Compound	Symmetry	System	Theory	Remark	Result
hexagonal close-packed ruthenium metal	-	(0001) biaxial strain, ε = +2%	EAM (force field)	-	energy relative to the unstrained cell 8.876 meV/atom; mean in-plane stress, positive in tension 6.110 GPa
CoNiTi2O6	#146	ε_[0001] = +1.2%, uniaxial	PET-OMat-S (machine-learned potential)	not the ground state	energy relative to the unstrained cell 0.919 meV/atom; uniaxial stress, positive in tension 2.312 GPa
Pb2HfSnO6	I4/m	+1.6% biaxial strain in the (100) plane, other dimensions held	PBEsol	-	energy relative to the unstrained cell 7.900 meV/atom; mean in-plane stress, positive in tension 5.971 GPa
InAl2N3	P3m1	-4.5% biaxial strain in the (0001) plane, other dimensions held	PBEsol	-	energy relative to the unstrained cell 70.42 meV/atom; mean in-plane stress, positive in tension -22.58 GPa
Ga2AsCl	#31	(001) biaxial strain, ε = +2%	r2SCAN	-	energy relative to the unstrained cell 2.751 meV/atom; mean in-plane stress, positive in tension 0.936 GPa
TiGeSi2N4O2	P1	-1% uniaxial strain along [010]	PBEsol	-	energy relative to the unstrained cell 0.699 meV/atom; uniaxial stress, positive in tension -1.370 GPa
SnSi2Ge3	#9	(001) biaxial strain, ε = -0.75%	GFN1-xTB (tight binding)	-	energy relative to the unstrained cell 1.236 meV/atom; mean in-plane stress, positive in tension -1.090 GPa
alpha-quartz SiO2	P3221	+0.75% uniaxial strain along [0001]	non-SCC DFTB (tight binding)	-	energy relative to the unstrained cell 0.147 meV/atom; uniaxial stress, positive in tension 0.509 GPa
LaYAl2O6	#121	(001) biaxial strain, ε = -0.5%	r2SCAN	-	energy relative to the unstrained cell 0.686 meV/atom; mean in-plane stress, positive in tension -1.855 GPa
1T-hafnium disulphide	#164	(0001) biaxial strain, ε = -3%	PBE+D3(BJ)	-	energy relative to the unstrained cell 22.50 meV/atom; mean in-plane stress, positive in tension -5.769 GPa
MoFe2Al	#139	(001) biaxial strain, ε = -3%	SevenNet-l3i5 (machine-learned potential)	doubtful	energy relative to the unstrained cell 8.378 meV/atom; mean in-plane stress, positive in tension -2.784 GPa
orthorhombic zinc silicon nitride	#33	ε_[010] = -1.5%, uniaxial	PET-OMAD-S (machine-learned potential)	-	energy relative to the unstrained cell 2.117 meV/atom; uniaxial stress, positive in tension -4.373 GPa
SnGe6Si	#156	ε_[0001] = +1.5%, uniaxial	GFN1-xTB (tight binding)	-	energy relative to the unstrained cell 1.802 meV/atom; uniaxial stress, positive in tension 1.533 GPa
TiO2	P3121	+1% uniaxial strain along [11-20], other dimensions held	PBE	-	energy relative to the unstrained cell 0.597 meV/atom; uniaxial stress, positive in tension 0.983 GPa
FeBr2	-	sheet, +1% biaxial strain in its plane	MACE-MPA-0 (machine-learned potential)	-	energy relative to the unstrained cell 1.082 meV/atom; mean in-plane stress, positive in tension 0.410 N/m
Al2TeSe	#160	[11-20]–[0001] shear strain: +2.25%	SevenNet-l3i5+D3(BJ) (machine-learned potential)	-	energy relative to the unstrained cell 0.335 meV/atom; shear stress 0.164 GPa